Task: estimate the rev-vdW-DF2 result for MeCp adsorbed on Pt(111).
Answer: net adsorbate charge (Bader partitioning of the electron density) 0.19 e, work function change upon adsorption at one adsorbate per 1.29 nm² -1.15 eV and highest harmonic wavenumber of the adsorbate 3096 cm⁻¹

Q: What does RPBE//rev-vdW-DF2 give for Al(N(CH3)2)2(CH3) adsorbed on Al-terminated Al3Ta(110) (remark: the same calculation in rev-vdW-DF2 missed its lab check)?
A: The chemisorption or physisorption energy (negative if bound) is -1.32 eV and the formation energy taking Al(s), CH4(g), NH3(g) and H2(g) as the reference states is 3.60 eV.

Q: What does PBEsol ΔSCF on r2SCAN+rVV10 geometries give for a Cl atom (in ClMoO2; bonded to Mo, and to Ti of the surface) of the adsorbed product of the step MoO2Cl2 → MoO2Cl* + Cl* on bare anatase-phase TiO2 (101) substrate (coverage 0.86 × 10¹⁴ cm⁻²) (remark: not checked against measurements; the product may have lower forms)?
A: The Cl 2p3/2 binding energy minus that of Cl bonded to Mo in gaseous MoO2Cl2 is -1.47 eV.

Q: What does optB88-vdW//r2SCAN+rVV10 give for the reaction [C6H5O3P]H* + MoCl5 → [C6H5O3P]MoCl4* + HCl at a full inhibitor layer of phenylphosphonic acid (bound by PhPO3H2 + OH* → PC6H6O3* + H2O; 3.4 per nm²), less one molecule per cell, on amorphous SiO2 surface with an OH density of 4.1 nm⁻² (surface cell area 1.45 nm²) (remark: not checked against measurements; a chelated product may be lower; one patch of a glass that a learned potential made; the slab has a lower form)?
A: The ΔEr for non-interacting reactants going to non-interacting products is 0.18 eV.

Q: What does rev-vdW-DF2 give for Mo(C2H5)Br3 on Mo(110) (remark: some starts fell apart, so it may be short-lived)?
A: The shortest adsorbate-surface Mo-Mo bond length is 2.55 angstrom, the d_min(Br–Mo), adsorbate Br to surface Mo is 2.71 angstrom, the d_min(C–Mo), adsorbate C to surface Mo is 2.57 angstrom, the r_max(Mo–Br), adsorbate-internal bonds is 2.88 angstrom, the r_max(Mo–C), adsorbate-internal bonds is 2.57 angstrom and the C–C bond distance in the adsorbate is 1.53 angstrom.

Task: estimate the RPBE//rev-vdW-DF2 result for Al(CH3)2F on Al-terminated γ-TiAl(110) (remark: the same calculation in rev-vdW-DF2 missed its lab check on binding energies).
Answer: harmonic Gibbs free energy of adsorption at 10 Pa and 200 °C 0.72 eV, harmonic Gibbs free energy of adsorption at 10 Pa and 300 °C 1.00 eV and harmonic Gibbs free energy of adsorption at 10 Pa and 400 °C 1.28 eV

Task: estimate the ωB97M-V/SMD//B3LYP-D4 result for the breaking of the Si–O bond by an aqueous HF2⁻ ion in a Si(NHSiH3)2(OH)-OSiH3 cluster representing silicon oxynitride (associative attack at 1 molar etchant, with 3 more water molecules included explicitly) (remark: this method missed its lab check).
Answer: ΔG‡ at 25 °C (maximum rise in G from the reactants or any prior minimum) 45.6 kJ/mol, log10 of the pseudo-first-order Eyring rate constant per bond in s⁻¹ at 25 °C and 1 mol/L etchant 4.8 and log10 k_Eyring (second order, per bond, k in L mol⁻¹ s⁻¹, dilute limit, 25 °C) 4.8

Q: What does DFT (r2SCAN) give for Al- and Nb-codoped o-HfO2 (Pca2₁), Al at 3.12% and Nb at 3.12% of the cation sublattice (fully relaxed, one Hf30AlNbO64 special quasirandom structure (SQS), single-domain, x_1 along the long axis and x_3 along P, with P referenced to fluorite) (remark: not checked against measurements)?
A: The elastic stiffness coefficient c11 (Voigt notation) is 349 GPa, the elastic stiffness coefficient c22 (Voigt notation) is 406 GPa, the elastic stiffness coefficient c33 (Voigt notation) is 407 GPa, the elastic stiffness coefficient c23 (Voigt notation) is 131 GPa, the elastic stiffness coefficient c13 (Voigt notation) is 98 GPa and the elastic stiffness coefficient c12 (Voigt notation) is 130 GPa.

Q: What does harmonic transition-state theory on optB88-vdW//rev-vdW-DF2 give for SiCl4(ads) → SiCl3(ads) + Cl(ads) on Si-terminated CoSi2(111) (remark: the same calculation in rev-vdW-DF2 missed its lab check on barriers)?
A: The log10 of the forward rate coefficient in s⁻¹ at 200 °C is 0.4, the log10 of the forward rate coefficient in s⁻¹ at 300 °C is 2.5, the log10 of the forward rate coefficient in s⁻¹ at 400 °C is 3.9, the log10(k_rev/s⁻¹) at 300 °C, per site at unit coverages is -3.6 and the log10 of the probability of reaction per surface impingement from the gas at 300 °C is -9.1.

Q: What does rev-vdW-DF2 give for Hf(NMe2)4 adsorbed on bare TiN(111), ending in Ti (adsorbed as the whole molecule, 0.68 per square nanometre) (remark: the same calculation in r2SCAN+rVV10 missed its lab check; at best metastable, as a reacted form is lower in r2SCAN+rVV10)?
A: The E_slab+ads − E_slab − E_ads,free is -3.16 eV.

Task: estimate the optB88-vdW//rev-vdW-DF2 result for atomic H overlayer on the Co-Si co-terminated (100) face of CoSi (supercell area of 1.17 nm²) (remark: not checked against measurements; the surface itself rearranges).
Answer: E_f per adsorbate at 23.9 nm⁻² (average, referenced to H2(g)) 0.03 eV

Q: What does r2SCAN on r2SCAN+rVV10 geometries give for a surface Y atom (bonded to 3 O and 3 F; 1.0 Å below the surface's top heavy atom; one of 2 alike) of F-terminated bixbyite Y2O3(111) (9.3 F nm⁻²) (remark: one of several forms of this termination)?
A: The ground-state partial charge on Y from Bader analysis is 2.28 e, the Bader charge on Y in the core-hole state, including the charge of the hole is 2.62 e and the peak-to-peak variation of the initial-state yttrium 3d5/2 shift among like atoms is 0.09 eV.

Task: estimate the B2GP-PLYP-D3(BJ)//ωB97X-D3(BJ) result for dissociative electron ionisation of an isolated Si(O)H molecule into SiO⁺, atomic hydrogen and 2 outgoing electrons (remark: not checked against measurements).
Answer: thermochemical reaction threshold ΔE(0 K) 12.52 eV

Task: estimate the r2SCAN ΔSCF on r2SCAN+rVV10 geometries result for a C atom (bonded to 2 C and N, and to Ir of the surface) of intact adsorbed aniline on (2×2) phase of fcc-site O on Ir(111) at 1/4 ML coverage (coverage 0.98 × 10¹⁴ cm⁻²) (remark: not checked against measurements; a bond of the surface opens).
Answer: core-level C 1s binding-energy shift (relative to C bonded to N and 2 C in gaseous aniline, after adding the adsorbate-free surface's work function) 0.11 eV, initial-state part of the C 1s shift (relative to C bonded to N and 2 C in gaseous aniline, after adding the adsorbate-free surface's work function) 3.11 eV and final-state (screening) part of the C 1s shift (relative to C bonded to N and 2 C in gaseous aniline, after adding the adsorbate-free surface's work function) -3.00 eV

Q: What does r2SCAN+rVV10 give for W(NtBu)2(NMe2)2 adsorbed on bare Ru(0001) (adsorbed as the whole molecule, 0.63 per square nanometre) (remark: partly dissociated, with a bond stretched by over 18%; at best metastable, as a reacted form is lower in r2SCAN+rVV10)?
A: The Bader net charge on the adsorbed molecule or its fragments is -0.57 e and the ΔWF on adsorption is -1.67 eV.

Task: estimate the r2SCAN+rVV10 result for a C atom (bonded to O and Mo; one of 5 alike) of intact adsorbed Mo(CO)6 on bare monoclinic ZrO2(-111) (coverage 0.75 per nm²).
Answer: d(C–O) 1.14 angstrom, d(C–Mo) 2.11 angstrom and z − z(top heavy atom of the adsorbate-free surface) 4.0 angstrom